Calculated properties

r²SCAN on HSE06 geometries run on Si (silicon), Au_Si–Se_Si pair, charge 0, spin 1/2, about Cs symmetry, nucleus: Se with 3 Si at 2.42 Å and 1 Au at 2.76 Å, part of the defect, 2.76 Å from the atom with the most spin (remark: sensitive to the k-mesh; rough, as it's sensitive to the k-mesh; the isotropic part lacks core polarization; in a test radical the isotropic part was over 25% off the all-electron value) finished: A_iso(⁷⁷Se) = -4.55 MHz, axial part b of the ⁷⁷Se hyperfine interaction (A∥ = a_iso + 2b) = 2.11 MHz